First-principles data

r²SCAN+rVV10 gives Y-substituted wurtzite Al$_{0.83}$Sc$_{0.17}$N (12.5% cation-site substitution) (zero stress, one Al$_{34}$Sc$_{8}$Y$_{6}$N$_{48}$ SQS supercell, coherent switching path through the planar layered-hexagonal structure) a volume per cation at the transition state of 22.45 Å³, a c/a ratio at the transition state of 1.272 and a computed band gap E$_{g}$ (at the transition state) of 2.13 eV.